Simulation summary

[r2SCAN on HSE06 geometries] wurtzite GaN (space group P63mc, #186), (Mn_Ga + Zn_Ga) complex, charge +1, spin 1, about Cs symmetry, nucleus: Ga with 4 N at 1.93 to 2.02 Å, 3.2 Å from the atom with the most spin, mean of 2 alike: quadrupole coupling eQVzz/h of ⁶⁹Ga = 23.1 MHz, net spin on the atom (in its Voronoi cell) = 0.009 electrons